Calculated properties

optB88-vdW run on Sc2InAl3As6 in Pm finished: density of electronic states g(E) within roughly 0.4 eV on either side of the Fermi level = 0.317 states/eV per atom
HSE06 run on Hg2Mg3S5 in R3m finished: calculated E_gap = 1.87 eV
r2SCAN run on SnLiKS₂ in C2/m, at 2 GPa finished: calculated smallest direct gap = 2.128 eV
HSE06 run on HgAu₂SiS₄ in I-42m finished: cell volume per atom = 22.1 Å3/atom
r2SCAN run on Na2LaO6I in R-3, +1% biaxial strain in the (11-20) plane finished: lowest ω_opt(Γ) (< 0 if imaginary) = 101.0 cm^-1, orientationally averaged electronic relative permittivity ε_r,∞ = 3.392, polarization-averaged long-wavelength refractive index = 1.842
OFR2 run on Y₃As₂Bi in P-3m1, -0.8% biaxial strain in the (0001) plane finished: cell volume per atom = 25.7 Å3/atom
PBEsol run on Au4SnSb in P4mm finished: (ρλ)_c = 12.84 10⁻¹⁶ Ω m²
TM run on Ni3Sn-type Rh₃Mo finished: density of electronic states g(E) within roughly 0.4 eV on either side of the Fermi level = 0.817 states/eV per atom
PBEsol run on ordered Rb₁.₅K₀.₅O in P-4m2 (remark: without LO-TO splitting) finished: highest-frequency Γ mode without LO–TO splitting = 285 cm^-1
HISS run on In₇PAs₆ in R3m finished: electron effective mass = 0.05 mₑ
rVV10 run on In₂Y₂Se₅S in Cm, -4.5% uniaxial strain along [001], other dimensions held finished: E_strain = 14.05 meV atom⁻¹, axial stress under uniaxial loading (tensile positive) = -3.541 GPa
SevenNet-0 (machine-learned potential) run on PdLiNaF₆ in P312 (remark: without LO-TO splitting) finished: highest-frequency Γ mode without LO–TO splitting = 550 cm^-1
r2SCAN run on PdCo₄Pt in P2/m finished: mean distance d_avg of the 12 nearest atoms from the Pt site = 2.643 Å
r2SCAN run on ScBi2SbS6 in P1, -2.4% uniaxial strain along [001] finished: calculated E_gap = 1.86 eV
HSE06+D3(BJ) run on TiNBr (titanium nitride bromide) in Pmmn, on the lattice of HfNBr finished: calculated smallest direct gap = 1.393 eV
r2SCAN run on BaKAs in P6₃/mmc finished: enthalpy of formation = -1.00 eV per atom